DFT results

| Compound | Space group | System | Method | Density of states within about 0.4 eV of the Fermi level [states/eV per atom] | Energy relative to the unstrained cell [meV/atom] | Mean in-plane stress, positive in tension [GPa] |
|---|---|---|---|---|---|---|
| Co3Ni2Si10 | Immm | biaxially strained by +2% in the (001) plane, cell otherwise fixed | r2SCAN | 0.212 | 13.08 | 8.057 |